{"compound": "TiS (titanium monosulphide)", "space_group": "P63/mmc, no. 194", "system": "Ag on the Ti site, substitution level 1/18", "method": "r2SCAN", "ΔE_sub [eV]": 3.16}
{"compound": "Zn2TlCsSb2", "space_group": "P-3m1, no. 164", "method": "vdW-DF3-opt1", "remark": "doubtful: the gap is so narrow that the bands may be inverted", "hole effective mass (harmonic mean over directions) [m₀]": 0.139}
{"compound": "AlAgZr", "space_group": "P-6m2, no. 187", "system": "(11-20)-oriented surface, 4.5 Å thick", "method": "r2SCAN+rVV10+SOC", "DOS within ~0.2 eV of E_F [states/eV per atom]": 1.300}
{"compound": "Ti2Mo3S5Se5", "space_group": "Cm, no. 8", "method": "PBEsol+DMFT", "max. long-lived d moment (PM state) [Bohr magnetons]": 0.215, "instantaneous d-shell moment (maximum over sites) [Bohr magnetons]": 1.790, "mass enhancement m*/m": 1.135}